Calculated properties

## FrAg₃S₂ [P3̄m1]
TM results
remark: doubtful: it relaxed to a cell whose proportions differ from the given one's by over 8%
hole effective mass (harmonic mean over directions): 0.566 m_e

## Cs₂NaGaBr₆ [Fm3̄m], lattice parameters set to Cs₂NaInBr₆ values
DFT-HSE06 results
calculated smallest valence-to-conduction band gap at the same k-point: 2.695 eV

## ordered Na₂Se₀.₇₅S₀.₂₅ [Pm3̄m]
PET-MAD-S 1.6+D3(BJ) (machine-learned potential) results
K0: 27 GPa

## Mo₂Ru [I4/mmm], lattice parameters set to Ta₂Ru values
DFT-PBEsol results
calculated band gap: 0.00 eV

## Ag₂InSnSb₂ [R3m]
HSEsol results
calculated band gap: 0.00 eV

## Ni₃Al [Fm3̄m]
DFT-r2SCAN results
lowest q = 0 optical phonon frequency ν_opt (minus sign if imaginary): 193.3 cm^-1

## FrLuO2 [P63/mmc]
DFT-PBEsol results
remark: without LO-TO splitting
ω_max(Γ): 464 cm^-1

## Sb₃AlAs₄ [P3m1]
DFT-HSE06 results
remark: doubtful: the result may owe much to the strain of another method's geometry
calculated band gap: 0.00 eV